With DFT-r2SCAN, we obtain for an O atom (bonded to 1 In and 3 Zn; 3.28 Å from the defect) at an O vacancy holding one H (charge -1; as H on metal; the missing O was bonded to 1 In, 1 Ga and 1 Zn; nearest metals In at 2.0 Å, Zn at 2.1 Å, Ga at 2.6 Å, Ga at 3.2 Å and Zn at 3.5 Å) in amorphous indium gallium zinc oxide with an atomic ratio of In:Ga:Zn = 1:2:1 (remark: not checked against measurements; a learned potential made the glass; metals trap two of the electrons, and in HSE06 such forms are almost never as stable as charge +1; includes a lasting rearrangement of the glass; without the cell's charged background, about 0.2 eV higher per unit of positive charge; with the core hole its sign may differ) an initial-state O 1s core-level shift (CLS) from the mean O binding energy in the defect-free film of 0.07 eV and an initial-state oxygen 1s core-electron binding energy minus that of the same atom without the defect of -0.01 eV. With DFT-r2SCAN, we obtain for an O atom (bonded to 1 In, 2 Ga and 1 Zn at 1.90 to 2.18 Å) in amorphous InGaZnO4 quenched at 3 K/ps (undefected host, quenched structure no. 1) (remark: such values missed their lab check; a learned potential made the glass) a ¹⁷O quadrupolar coupling constant C_Q of -2.49 MHz and an electric field gradient asymmetry parameter of 0.71.